Relaxed structures from a DFT study of these cases, among others:
- the reaction Ni* + F* + C2H6(g) → Ni(C2H5)* + HF(g) at a top Ni atom (originally bonded to 5 F) on NiF2(110)
- the reaction Ni(C2H5)* + F* → Ni vacancy + NiF(C2H5)(g) at a top Ni atom (originally bonded to 5 F) on NiF2(110)
- the reaction Ni* + 2 F* → Ni vacancy + NiF2(g) at a top Ni atom (originally bonded to 5 F) on NiF2(110)
- the reaction Ni* + 2 F* + C2H6(g) → Ni vacancy + NiF(C2H5)(g) + HF(g) at a top Ni atom (originally bonded to 5 F) on NiF2(110)
- the vacancy left by removing a top Ni atom (originally bonded to 5 F) and 2 F on NiF2(110)
- the etch reaction NiF2(s) + C2H6(g) → NiF(C2H5)(g) + HF(g) of bulk NiF2 (P42/mnm)
- the reaction Ni* + F* + Zn(C2H5)2(g) → Ni(C2H5)* + ZnF(C2H5)(g) at a top Ni atom (originally bonded to 5 F) on NiF2(110)
- the reaction Ni* + 2 F* + Zn(C2H5)2(g) → Ni vacancy + NiF(C2H5)(g) + ZnF(C2H5)(g) at a top Ni atom (originally bonded to 5 F) on NiF2(110)

They can include metastable forms and reference structures, such as a clean host or a free molecule. Learned potentials proposed many of the starting structures, and made any amorphous part.

A slab (2 C, 71 F, 5 H and 36 Ni atoms), relaxed in r2SCAN+rVV10 with the first 30 atoms held:
114
Lattice="11.2599 0 0 -3.6543 10.6504 0 0 0 30" pbc="T T F"
F 0.008 0.012 6.001
F 8.783 1.787 6
F 6.296 3.562 6.001
F 3.811 5.337 6.001
F 1.325 7.111 6
F -1.161 8.887 6.001
F 2.423 0.765 7.205
Ni 10.013 0.883 7.187
F 6.344 1 7.158
F -0.063 2.54 7.206
Ni 7.528 2.658 7.186
F 3.859 2.776 7.16
F 8.711 4.315 7.204
Ni 5.042 4.434 7.188
F 1.372 4.551 7.16
F 6.225 6.09 7.204
Ni 2.556 6.208 7.188
F -1.113 6.326 7.159
F 3.739 7.865 7.205
Ni 0.071 7.983 7.187
F 7.661 8.101 7.16
F 1.253 9.64 7.204
Ni -2.415 9.759 7.188
F 5.175 9.876 7.16
Ni 4.384 0.884 7.308
Ni 1.899 2.659 7.31
Ni -0.588 4.435 7.309
Ni 8.187 6.209 7.308
Ni 5.702 7.985 7.309
Ni 3.214 9.76 7.309
F 6.275 3.539 8.537
F 1.311 7.085 8.548
F 7.592 10.633 8.547
F 8.763 1.76 8.552
F 3.798 5.317 8.57
F -1.178 8.864 8.55
F 4.393 0.906 9.248
F -0.583 4.453 9.241
F 5.705 7.975 9.249
F 3.217 9.757 9.248
F 1.899 2.687 9.255
F 8.2 6.194 9.261
F 1.998 0.182 10.521
F 6.778 1.587 10.512
Ni 3.134 1.787 10.529
Ni 8.784 1.77 10.525
F -0.484 1.928 10.533
F 4.286 3.389 10.548
Ni 6.293 3.534 10.485
F 8.276 3.705 10.541
Ni 3.797 5.326 10.546
F -0.687 6.945 10.542
Ni 1.301 7.101 10.512
Ni 6.959 7.084 10.537
F 8.085 8.698 10.525
Ni -1.177 8.878 10.527
Ni 4.461 8.869 10.526
F 0.829 9.059 10.514
F 5.601 10.463 10.525
Ni 1.973 10.649 10.529
Ni 7.603 10.642 10.516
Ni 0.627 3.573 10.576
F 1.822 5.168 10.573
Ni -1.802 5.306 10.619
F 5.79 5.483 10.573
F 3.32 7.267 10.553
F 4.408 0.911 11.826
F 1.944 2.694 11.831
F -0.566 4.422 11.815
F 5.687 7.978 11.822
F 3.218 9.755 11.832
F 8.143 6.225 11.852
F 8.744 1.69 12.52
F 6.247 3.438 12.458
F 1.337 7.176 12.484
F -1.173 8.933 12.505
F 7.586 10.607 12.5
F 3.799 5.326 12.64
F 8.587 4.305 13.685
Ni 5.715 8.003 13.75
Ni 4.399 0.884 13.76
Ni 10.069 0.893 13.837
F 0.001 2.506 13.831
Ni 7.54 2.647 13.815
Ni 1.922 2.699 13.764
Ni 5.139 4.38 13.751
Ni 2.42 6.25 13.809
Ni 8.256 6.225 13.822
F -1.101 6.4 13.776
Ni 3.2 9.726 13.765
F 2.445 0.783 13.86
F 3.927 2.806 13.933
F 6.154 6.085 13.925
F 3.741 7.812 13.927
Ni 0.009 7.982 13.869
F 7.642 8.14 13.877
F 1.245 9.644 13.886
Ni -2.411 9.777 13.873
F 5.158 9.895 13.948
F 6.382 0.983 13.968
F 1.716 4.524 14.272
Ni -1.103 3.897 14.861
F 9.003 2.087 15.046
F 6.279 3.548 15.024
F -0.002 0.015 15.071
F 1.34 7.165 15.065
F -1.185 8.912 15.088
H 8.708 6.706 15.655
H 7.618 5.257 15.958
C 8.495 5.82 16.294
C -1.526 4.945 16.435
H -0.649 5.567 16.65
H 8.196 6.311 17.229
H 9.597 4.248 17.268

A slab (2 C, 71 F, 5 H and 36 Ni atoms), relaxed in r2SCAN+rVV10 with the first 30 atoms held:
114
Lattice="11.2599 0 0 -3.6543 10.6504 0 0 0 30" pbc="T T F"
F 0.008 0.012 6.001
F 8.783 1.787 6
F 6.296 3.562 6.001
F 3.811 5.337 6.001
F 1.325 7.111 6
F -1.161 8.887 6.001
F 2.423 0.765 7.205
Ni 10.013 0.883 7.187
F 6.344 1 7.158
F -0.063 2.54 7.206
Ni 7.528 2.658 7.186
F 3.859 2.776 7.16
F 8.711 4.315 7.204
Ni 5.042 4.434 7.188
F 1.372 4.551 7.16
F 6.225 6.09 7.204
Ni 2.556 6.208 7.188
F -1.113 6.326 7.159
F 3.739 7.865 7.205
Ni 0.071 7.983 7.187
F 7.661 8.101 7.16
F 1.253 9.64 7.204
Ni -2.415 9.759 7.188
F 5.175 9.876 7.16
Ni 4.384 0.884 7.308
Ni 1.899 2.659 7.31
Ni -0.588 4.435 7.309
Ni 8.187 6.209 7.308
Ni 5.702 7.985 7.309
Ni 3.214 9.76 7.309
F 8.759 1.742 8.547
F 3.783 5.299 8.549
F -1.191 8.853 8.536
F 6.263 3.519 8.553
F 1.3 7.076 8.551
F 7.584 10.622 8.569
F 4.4 0.928 9.249
F -0.545 4.468 9.24
F 5.746 8.046 9.249
F 3.258 9.817 9.249
F 1.908 2.708 9.262
F 8.244 6.259 9.252
Ni 0.01 0.017 10.544
Ni 5.64 0.025 10.526
F 2 0.186 10.504
Ni 3.139 1.805 10.541
Ni 8.777 1.813 10.509
F -0.481 1.94 10.536
Ni 6.3 3.579 10.531
F 8.285 3.744 10.463
Ni 3.824 5.349 10.517
F 5.822 5.526 10.459
Ni 1.339 7.113 10.522
Ni 6.976 7.114 10.522
F 3.341 7.304 10.47
Ni -1.139 8.894 10.482
Ni 4.479 8.898 10.529
F 0.86 9.069 10.455
F 6.773 1.625 10.564
F 4.3 3.399 10.592
Ni 0.645 3.585 10.611
F 1.836 5.18 10.599
Ni -1.78 5.322 10.579
F -0.655 6.964 10.577
F 8.115 8.728 10.609
F 5.62 10.5 10.616
F 4.367 0.851 11.824
F -0.607 4.428 11.815
F 8.165 6.218 11.824
F 5.704 7.987 11.822
F 3.217 9.758 11.828
F 1.898 2.608 11.851
F 8.727 1.86 12.48
F 6.342 3.654 12.521
F 3.933 5.468 12.493
F 1.428 7.246 12.513
F -1.035 8.986 12.457
F 0.028 0.002 12.621
Ni 9.943 1.027 13.745
F 1.487 4.606 13.662
Ni 5.722 8.001 13.749
Ni -2.287 9.731 13.747
Ni 4.411 0.938 13.755
F 6.374 1.072 13.817
Ni 1.883 2.706 13.82
F 3.884 2.818 13.809
Ni 2.619 6.235 13.808
Ni 8.237 6.2 13.757
F -1.102 6.475 13.759
Ni 0.121 8.029 13.826
Ni 3.265 9.844 13.759
Ni 7.552 2.786 13.921
Ni 5.071 4.476 13.876
F 7.696 8.195 13.884
F 5.257 9.93 13.873
F 2.439 0.742 13.951
F 0.002 2.363 13.957
F 6.258 6.144 13.963
F 3.754 7.945 13.983
F 1.311 9.677 13.997
F 8.668 4.398 14.124
Ni -0.072 5.063 14.845
F 1.137 6.83 15.036
F -1.159 8.903 15.029
F 8.746 1.711 15.052
F 6.207 3.516 15.108
F 3.824 5.391 15.055
H 1.61 2.384 15.703
H 2.527 3.909 16.056
C 1.688 3.28 16.361
C 0.366 4.033 16.429
H -0.466 3.345 16.617
H 1.975 2.817 17.313
H 0.407 4.745 17.262

A slab (2 C, 71 F, 5 H and 36 Ni atoms), relaxed in r2SCAN+rVV10 with the first 30 atoms held:
114
Lattice="11.2599 0 0 -3.6543 10.6504 0 0 0 30" pbc="T T F"
F 0.008 0.012 6.001
F 8.783 1.787 6
F 6.296 3.562 6.001
F 3.811 5.337 6.001
F 1.325 7.111 6
F -1.161 8.887 6.001
F 2.423 0.765 7.205
Ni 10.013 0.883 7.187
F 6.344 1 7.158
F -0.063 2.54 7.206
Ni 7.528 2.658 7.186
F 3.859 2.776 7.16
F 8.711 4.315 7.204
Ni 5.042 4.434 7.188
F 1.372 4.551 7.16
F 6.225 6.09 7.204
Ni 2.556 6.208 7.188
F -1.113 6.326 7.159
F 3.739 7.865 7.205
Ni 0.071 7.983 7.187
F 7.661 8.101 7.16
F 1.253 9.64 7.204
Ni -2.415 9.759 7.188
F 5.175 9.876 7.16
Ni 4.384 0.884 7.308
Ni 1.899 2.659 7.31
Ni -0.588 4.435 7.309
Ni 8.187 6.209 7.308
Ni 5.702 7.985 7.309
Ni 3.214 9.76 7.309
F 3.774 5.293 8.547
F -1.19 8.838 8.547
F 8.75 1.742 8.556
F 6.264 3.514 8.553
F 1.295 7.07 8.56
F 7.579 10.615 8.553
F 4.435 0.943 9.245
F 8.253 6.272 9.249
F 5.741 8.051 9.245
F 3.259 9.82 9.249
F 1.936 2.741 9.25
F -0.535 4.508 9.253
F 2.02 0.207 10.424
F 5.83 5.529 10.424
Ni 0.021 0.038 10.528
Ni 5.651 0.029 10.534
Ni 3.164 1.805 10.518
Ni 8.799 1.811 10.536
F -0.465 1.977 10.459
Ni 6.317 3.583 10.529
F 8.309 3.753 10.459
Ni 3.836 5.356 10.509
Ni 1.339 7.131 10.532
Ni 6.969 7.128 10.518
F 3.334 7.307 10.468
Ni -1.15 8.917 10.509
Ni 4.482 8.906 10.534
F 0.857 9.076 10.468
F 6.792 1.628 10.607
F 4.312 3.406 10.598
Ni 0.662 3.591 10.572
F 1.833 5.192 10.629
Ni -1.791 5.343 10.57
F -0.655 6.97 10.63
F 8.111 8.735 10.598
F 5.624 10.504 10.607
F 4.369 0.858 11.823
F 1.898 2.611 11.804
F 8.144 6.194 11.807
F 5.683 7.961 11.823
F 3.197 9.735 11.828
F -0.608 4.409 11.854
F 0.094 0.126 12.507
F 8.854 1.889 12.512
F 6.38 3.682 12.508
F 3.982 5.488 12.476
F -1.074 9.097 12.478
F 1.435 7.268 12.558
F 1.543 4.653 13.601
F -1.072 6.519 13.615
Ni 1.958 2.744 13.734
Ni 8.247 6.291 13.736
Ni 4.439 0.957 13.758
F 6.397 1.087 13.787
F 3.933 2.859 13.774
Ni 2.661 6.257 13.774
Ni 0.083 8.098 13.776
Ni 5.752 8.059 13.758
F 7.716 8.198 13.775
Ni 3.286 9.858 13.756
F 5.24 9.954 13.787
Ni 10.087 0.988 13.875
Ni 7.604 2.763 13.876
Ni 5.12 4.51 13.873
Ni -0.48 4.579 13.946
Ni -2.369 9.858 13.872
F 2.494 0.847 14.008
F 0.04 2.595 13.953
F 8.733 4.431 13.965
F 6.28 6.184 14.009
F 3.762 7.951 14.029
F 1.328 9.689 14.029
F 3.79 5.361 15.037
H 1.049 6.707 15.032
F -1.13 8.881 15.037
F 0.003 0.001 15.07
F 8.778 1.782 15.061
F 6.288 3.552 15.07
C -0.14 5.007 15.868
C 0.68 6.243 16.04
H 0.357 4.116 16.258
H -1.134 5.097 16.308
H 0.142 7.081 16.487
H 1.625 6.095 16.564

A slab (2 C, 71 F, 5 H and 36 Ni atoms, net moment 3.4 μB), relaxed in r2SCAN+rVV10 with the first 30 atoms held:
114
Lattice="11.2599 0 0 -3.6543 10.6504 0 0 0 30" pbc="T T F"
F 0.008 0.012 6.001
F 8.783 1.787 6
F 6.296 3.562 6.001
F 3.811 5.337 6.001
F 1.325 7.111 6
F -1.161 8.887 6.001
F 2.423 0.765 7.205
Ni 10.013 0.883 7.187
F 6.344 1 7.158
F -0.063 2.54 7.206
Ni 7.528 2.658 7.186
F 3.859 2.776 7.16
F 8.711 4.315 7.204
Ni 5.042 4.434 7.188
F 1.372 4.551 7.16
F 6.225 6.09 7.204
Ni 2.556 6.208 7.188
F -1.113 6.326 7.159
F 3.739 7.865 7.205
Ni 0.071 7.983 7.187
F 7.661 8.101 7.16
F 1.253 9.64 7.204
Ni -2.415 9.759 7.188
F 5.175 9.876 7.16
Ni 4.384 0.884 7.308
Ni 1.899 2.659 7.31
Ni -0.588 4.435 7.309
Ni 8.187 6.209 7.308
Ni 5.702 7.985 7.309
Ni 3.214 9.76 7.309
F 8.759 1.762 8.546
F 3.789 5.299 8.544
F 6.276 3.531 8.568
F 1.299 7.078 8.552
F -1.182 8.854 8.555
F 7.593 10.633 8.553
F 4.413 0.923 9.248
F 1.913 2.703 9.257
F -0.571 4.447 9.258
F 8.207 6.219 9.252
F 5.714 8.002 9.25
F 3.241 9.799 9.252
Ni 0.016 0.002 10.527
Ni 5.639 0.013 10.539
F 2.014 0.183 10.504
Ni 3.154 1.789 10.529
Ni 8.792 1.774 10.504
F -0.471 1.948 10.514
Ni 6.294 3.56 10.544
F 8.282 3.721 10.547
Ni 3.798 5.347 10.501
F 5.808 5.498 10.526
Ni 1.313 7.117 10.526
Ni 6.951 7.106 10.531
F 3.315 7.295 10.483
Ni -1.162 8.885 10.533
Ni 4.467 8.886 10.539
F 0.838 9.069 10.502
F 5.621 10.476 10.538
F 6.78 1.621 10.582
F 4.305 3.397 10.587
Ni 0.657 3.566 10.587
F 1.803 5.171 10.56
Ni -1.815 5.325 10.558
F -0.683 6.94 10.565
F 8.098 8.702 10.552
F 4.396 0.901 11.827
F 1.944 2.648 11.823
F 8.159 6.197 11.824
F 5.691 7.968 11.829
F 3.225 9.775 11.832
F -0.621 4.437 11.851
F 8.808 1.732 12.469
F 3.824 5.445 12.465
F 1.349 7.197 12.505
F -1.142 8.924 12.52
F -3.627 10.633 12.508
F 6.301 3.582 12.622
F 1.446 4.602 13.649
F -0.045 2.514 13.708
Ni 4.388 0.9 13.771
Ni 7.627 2.644 13.779
Ni 1.91 2.702 13.794
Ni 4.985 4.514 13.787
Ni 8.217 6.244 13.758
Ni 2.546 6.262 13.841
F -1.109 6.368 13.845
Ni 5.712 8 13.782
Ni 3.238 9.798 13.787
F 2.445 0.796 13.937
Ni 10.06 0.889 13.851
F 6.362 1.084 13.933
Ni -0.532 4.436 13.915
F 3.751 7.897 13.945
Ni 0.078 8.007 13.882
F 7.671 8.128 13.884
F 1.279 9.671 13.932
Ni -2.388 9.785 13.889
F 5.203 9.904 13.899
F 3.934 2.819 13.952
F 8.645 4.339 13.957
F 6.243 6.072 13.977
F 8.779 1.797 15.038
F 3.802 5.328 15.04
F 0.025 0.035 15.081
F 1.308 7.085 15.073
F -1.165 8.881 15.087
H 1.131 2.673 15.792
C -0.323 4.297 15.882
H -1.199 3.699 16.138
H 1.838 4.313 16.098
H -0.401 5.341 16.189
C 0.979 3.665 16.272
H 0.98 3.403 17.339

A slab (2 C, 71 F, 5 H and 36 Ni atoms, net moment 3.3 μB), relaxed in r2SCAN+rVV10 with the first 30 atoms held:
114
Lattice="11.2599 0 0 -3.6543 10.6504 0 0 0 30" pbc="T T F"
F 0.008 0.012 6.001
F 8.783 1.787 6
F 6.296 3.562 6.001
F 3.811 5.337 6.001
F 1.325 7.111 6
F -1.161 8.887 6.001
F 2.423 0.765 7.205
Ni 10.013 0.883 7.187
F 6.344 1 7.158
F -0.063 2.54 7.206
Ni 7.528 2.658 7.186
F 3.859 2.776 7.16
F 8.711 4.315 7.204
Ni 5.042 4.434 7.188
F 1.372 4.551 7.16
F 6.225 6.09 7.204
Ni 2.556 6.208 7.188
F -1.113 6.326 7.159
F 3.739 7.865 7.205
Ni 0.071 7.983 7.187
F 7.661 8.101 7.16
F 1.253 9.64 7.204
Ni -2.415 9.759 7.188
F 5.175 9.876 7.16
Ni 4.384 0.884 7.308
Ni 1.899 2.659 7.31
Ni -0.588 4.435 7.309
Ni 8.187 6.209 7.308
Ni 5.702 7.985 7.309
Ni 3.214 9.76 7.309
F 8.756 1.761 8.547
F 3.791 5.301 8.547
F 6.276 3.532 8.568
F 1.297 7.079 8.553
F -1.184 8.854 8.556
F 7.593 10.63 8.554
F 4.414 0.922 9.25
F 5.715 8.002 9.25
F 1.92 2.699 9.253
F -0.581 4.457 9.257
F 8.211 6.217 9.255
F 3.239 9.8 9.252
Ni 0.014 0.004 10.531
Ni 5.64 0.013 10.539
F 2.013 0.186 10.501
Ni 3.153 1.788 10.529
Ni 8.795 1.773 10.507
F -0.469 1.949 10.499
Ni 6.293 3.56 10.543
Ni 3.796 5.345 10.506
F 5.803 5.496 10.528
Ni 1.317 7.116 10.527
Ni 6.952 7.105 10.528
F 3.318 7.293 10.485
Ni -1.162 8.886 10.531
Ni 4.467 8.885 10.539
F 0.838 9.068 10.503
F 5.621 10.474 10.54
F 6.783 1.622 10.588
F 4.3 3.395 10.582
Ni 0.656 3.565 10.559
F 8.283 3.722 10.555
F 1.802 5.169 10.553
Ni -1.815 5.325 10.578
F -0.681 6.939 10.574
F 8.098 8.707 10.559
F 4.393 0.899 11.822
F 1.922 2.657 11.824
F 8.147 6.207 11.817
F 5.694 7.965 11.829
F 3.221 9.775 11.832
F -0.589 4.407 11.853
F 0.037 0.024 12.519
F 8.841 1.73 12.474
F 3.792 5.416 12.475
F 1.368 7.18 12.507
F -1.131 8.953 12.513
F 6.278 3.569 12.606
F -1.088 6.386 13.683
Ni 4.393 0.896 13.774
Ni 7.612 2.64 13.756
Ni 1.922 2.693 13.763
F 8.65 4.323 13.789
Ni 4.996 4.512 13.796
F 1.426 4.578 13.831
Ni 8.224 6.248 13.772
Ni 5.717 7.998 13.78
Ni 3.243 9.793 13.788
F 2.442 0.797 13.938
Ni 10.065 0.902 13.88
F 6.365 1.075 13.935
F -0.022 2.543 13.893
F 3.923 2.818 13.931
Ni -0.594 4.475 13.906
Ni 2.551 6.25 13.871
F 3.757 7.891 13.938
Ni 0.088 8.014 13.853
F 7.67 8.137 13.885
F 1.283 9.67 13.938
Ni -2.393 9.783 13.891
F 5.207 9.906 13.892
F 6.244 6.073 13.988
F 8.772 1.828 15.04
F 0.012 0.009 15.094
F 3.82 5.325 15.055
F 1.303 7.109 15.073
F -1.172 8.843 15.074
C -0.667 4.624 15.884
H -1.956 6.374 15.925
H 0.272 5.147 16.065
H -0.653 3.57 16.166
H 8.459 4.802 16.216
C 9.383 5.366 16.363
H -1.796 5.557 17.442

A slab (2 C, 71 F, 5 H and 36 Ni atoms, net moment 2.3 μB), relaxed in r2SCAN+rVV10 with the first 30 atoms held:
114
Lattice="11.2599 0 0 -3.6543 10.6504 0 0 0 30" pbc="T T F"
F 0.008 0.012 6.001
F 8.783 1.787 6
F 6.296 3.562 6.001
F 3.811 5.337 6.001
F 1.325 7.111 6
F -1.161 8.887 6.001
F 2.423 0.765 7.205
Ni 10.013 0.883 7.187
F 6.344 1 7.158
F -0.063 2.54 7.206
Ni 7.528 2.658 7.186
F 3.859 2.776 7.16
F 8.711 4.315 7.204
Ni 5.042 4.434 7.188
F 1.372 4.551 7.16
F 6.225 6.09 7.204
Ni 2.556 6.208 7.188
F -1.113 6.326 7.159
F 3.739 7.865 7.205
Ni 0.071 7.983 7.187
F 7.661 8.101 7.16
F 1.253 9.64 7.204
Ni -2.415 9.759 7.188
F 5.175 9.876 7.16
Ni 4.384 0.884 7.308
Ni 1.899 2.659 7.31
Ni -0.588 4.435 7.309
Ni 8.187 6.209 7.308
Ni 5.702 7.985 7.309
Ni 3.214 9.76 7.309
F 8.751 1.748 8.549
F 3.781 5.293 8.548
F 6.268 3.52 8.555
F 1.292 7.071 8.553
F -1.19 8.845 8.556
F 7.586 10.619 8.554
F 4.429 0.945 9.244
F 5.741 8.036 9.246
F 3.26 9.823 9.248
F 1.928 2.73 9.251
F -0.554 4.486 9.257
F 8.239 6.251 9.252
F 3.33 7.311 10.448
Ni 0.025 0.026 10.531
Ni 5.65 0.028 10.532
F 2.022 0.2 10.466
Ni 3.16 1.805 10.52
Ni 8.804 1.796 10.52
F -0.458 1.969 10.463
Ni 6.308 3.579 10.525
F 8.3 3.744 10.489
Ni 3.813 5.362 10.516
F 5.821 5.52 10.468
Ni 1.333 7.131 10.529
Ni 6.966 7.12 10.524
Ni -1.149 8.903 10.532
Ni 4.48 8.9 10.532
F 0.85 9.082 10.472
F 6.791 1.633 10.607
F 4.31 3.407 10.604
Ni 0.66 3.584 10.567
F 1.811 5.183 10.594
Ni -1.799 5.337 10.568
F -0.668 6.954 10.612
F 8.11 8.723 10.6
F 5.632 10.493 10.583
F 4.374 0.879 11.814
F 1.903 2.637 11.818
F 8.155 6.186 11.821
F 5.691 7.96 11.819
F 3.214 9.759 11.823
F -0.613 4.403 11.876
F 0.086 0.111 12.518
F 8.893 1.845 12.478
F 6.368 3.675 12.547
F 3.859 5.485 12.474
F 1.412 7.235 12.507
F -1.09 9.003 12.516
Ni 4.417 0.929 13.749
Ni 1.962 2.731 13.747
F 1.455 4.62 13.727
Ni 8.24 6.291 13.746
F -1.066 6.411 13.727
F 6.373 1.108 13.827
F 3.949 2.839 13.841
Ni 7.56 2.751 13.818
Ni 5.114 4.494 13.834
Ni 5.742 8.04 13.759
F 7.704 8.182 13.802
Ni 3.271 9.844 13.764
F 5.236 9.947 13.805
Ni 10.058 0.963 13.862
Ni -0.529 4.516 13.922
Ni 2.621 6.277 13.851
Ni 0.125 8.05 13.856
Ni -2.372 9.832 13.882
F 2.467 0.839 13.981
F 0.008 2.611 13.974
F 8.719 4.407 14.034
F 6.29 6.139 14.011
F 3.79 7.944 13.983
F 1.313 9.705 13.971
F 8.704 1.777 15.027
F 3.842 5.301 15.042
F 0.003 0.037 15.075
F 1.337 7.108 15.053
F -1.166 8.864 15.063
C -0.357 4.752 15.926
H 0.722 4.893 15.945
H -0.886 5.701 16.001
H -0.41 2.669 16.497
H 9.279 3.479 16.551
C -0.911 3.615 16.697
H -0.75 3.848 17.762

A slab (2 C, 71 F, 5 H and 36 Ni atoms, net moment 0.4 μB), relaxed in r2SCAN+rVV10 with the first 30 atoms held:
114
Lattice="11.2599 0 0 -3.6543 10.6504 0 0 0 30" pbc="T T F"
F 0.008 0.012 6.001
F 8.783 1.787 6
F 6.296 3.562 6.001
F 3.811 5.337 6.001
F 1.325 7.111 6
F -1.161 8.887 6.001
F 2.423 0.765 7.205
Ni 10.013 0.883 7.187
F 6.344 1 7.158
F -0.063 2.54 7.206
Ni 7.528 2.658 7.186
F 3.859 2.776 7.16
F 8.711 4.315 7.204
Ni 5.042 4.434 7.188
F 1.372 4.551 7.16
F 6.225 6.09 7.204
Ni 2.556 6.208 7.188
F -1.113 6.326 7.159
F 3.739 7.865 7.205
Ni 0.071 7.983 7.187
F 7.661 8.101 7.16
F 1.253 9.64 7.204
Ni -2.415 9.759 7.188
F 5.175 9.876 7.16
Ni 4.384 0.884 7.308
Ni 1.899 2.659 7.31
Ni -0.588 4.435 7.309
Ni 8.187 6.209 7.308
Ni 5.702 7.985 7.309
Ni 3.214 9.76 7.309
F 3.779 5.306 8.542
F -1.177 8.851 8.543
F 7.592 10.636 8.549
F 8.763 1.76 8.553
F 6.276 3.529 8.55
F 1.302 7.079 8.573
F 4.397 0.892 9.247
F 1.905 2.706 9.257
F -0.555 4.465 9.258
F 8.223 6.236 9.251
F 5.706 7.999 9.251
F 3.222 9.768 9.253
Ni 5.632 0.002 10.539
Ni 11.254 0.009 10.521
F 1.995 0.186 10.487
F 6.772 1.6 10.542
Ni 3.148 1.783 10.528
Ni 8.776 1.782 10.528
F -0.484 1.957 10.527
F 4.304 3.378 10.534
Ni 6.302 3.55 10.527
F 8.294 3.73 10.513
Ni 3.825 5.324 10.495
F 5.824 5.5 10.477
Ni 6.954 7.106 10.531
F 3.312 7.274 10.543
F 8.088 8.71 10.525
Ni -1.178 8.893 10.499
Ni 4.463 8.878 10.54
F 0.831 9.047 10.539
F 5.601 10.478 10.542
Ni 0.654 3.568 10.594
F 1.819 5.174 10.609
Ni -1.811 5.329 10.561
F -0.67 6.95 10.595
Ni 1.318 7.107 10.551
F 4.375 0.864 11.83
F 1.945 2.65 11.829
F 8.187 6.233 11.83
F 5.689 7.968 11.831
F 3.201 9.739 11.829
F -0.604 4.464 11.85
F 8.74 1.762 12.499
F 6.311 3.566 12.513
F 3.952 5.364 12.461
F -1.198 8.972 12.473
F 7.592 10.62 12.498
F 1.352 7.189 12.624
F -0.043 2.487 13.618
F 1.467 4.647 13.642
Ni 2.68 6.173 13.717
Ni 4.38 0.911 13.777
Ni 10.015 0.905 13.835
Ni 1.888 2.712 13.792
Ni 8.232 6.228 13.77
Ni 5.718 7.992 13.784
Ni -0.02 8.082 13.774
Ni 3.233 9.797 13.779
F 2.424 0.795 13.935
F 6.341 1.026 13.886
Ni 7.554 2.686 13.884
F 3.881 2.81 13.884
Ni -0.54 4.405 13.927
Ni 5.099 4.43 13.884
F 8.689 4.35 13.887
F 6.257 6.104 13.94
F -1.06 6.414 13.897
F 7.687 8.128 13.894
Ni -2.437 9.815 13.88
F 5.188 9.88 13.894
F 3.714 7.873 13.98
F 1.258 9.628 13.974
F 3.778 5.332 15.026
F 11.242 0.036 15.073
F 8.8 1.784 15.059
F 6.292 3.536 15.097
F -1.157 8.905 15.054
H 1.824 3.416 15.704
C -0.198 4.263 15.873
H 0.503 2.2 16
C 0.846 3.216 16.204
H 0.119 5.273 16.162
H -1.156 4.021 16.339
H 1.14 3.237 17.262

A molecule (2 C, 1 F, 5 H and 1 Ni atoms, net moment 2 μB), relaxed in r2SCAN+rVV10:
9
pbc="F F F"
Ni -0.546 -1.722 -0.464
F -0.631 -2.386 -2.064
C -0.143 -0.246 0.65
C 0.351 1.014 -0.038
H 0.6 -0.636 1.361
H -1.072 -0.064 1.21
H -0.388 1.398 -0.744
H 1.271 0.83 -0.594
H 0.559 1.812 0.682

A molecule (2 C, 1 F, 5 H and 1 Ni atoms), relaxed in r2SCAN+rVV10:
9
pbc="F F F"
Ni 0.328 -1.126 0.545
F -0.382 -2.483 1.303
C -0.796 0.202 -0.036
C 0.554 0.673 -0.391
H -1.313 0.692 0.785
H -1.452 -0.132 -0.835
H 0.768 0.739 -1.457
H 1.39 -0.121 -0.057
H 0.904 1.555 0.142
